Q: What does HSE06-D3(BJ)//r2SCAN+rVV10 give for the reaction O-H* + SiMe3(NMe2) → O-SiMe3* + HNMe2 (first ligand exchange) on hydroxylated (0001) surface of α-Al2O3 with a bridging OH density of 15.3 nm⁻² (1.37 nm² supercell) (remark: r2SCAN+rVV10 missed its lab check on barriers; a higher saddle may lie on the way; a lower path may exist; includes a rearrangement after desorption; no saddle was found; the by-product is still bonded)?
A: The overall barrier (largest rise from any state to a later one, desorption included) is 2.06 eV.

Q: What does RPBE//r2SCAN+rVV10 give for the etch step *Sr + *OH + HF(g) → *Sr-F + H2O(g) (HF turning OH into H2O, with its F going to Sr) on hydroxylated tetragonal SrTiO3(001), SrO-ended, with 3.3 OH that bridge two Sr and 3.3 lattice OH per nm² (1.21 nm² supercell) (remark: not checked against measurements; a better way to the gas may need less; no saddle was found; the surface is metastable, as it has a lower form)?
A: The overall barrier (largest rise from any state to a later one, desorption included) is 0.69 eV.

Q: What does BEEF-vdW on rescaled rev-vdW-DF2 geometries give for outward diffusion of C at the Rh(111) surface (1.8 C atoms/nm², from its most stable site up to 2.15 Å deep to that on the surface)?
A: The overall barrier (without zero-point energy) is 0.74 eV.

Q: What does RPBE on rescaled rev-vdW-DF2 geometries give for outward migration of atomic boron at the silicon-terminated (111) surface of CoSi2 (2.0 B/nm², subsurface (≤ 2.58 Å deep) → surface, most stable site of each) (remark: not checked against measurements; the thin clean slab is slightly more stable with its upper planes slid; metastable, as a structure with a displaced host atom lies over 1 eV lower)?
A: The overall barrier (without zero-point energy) is 0.35 eV.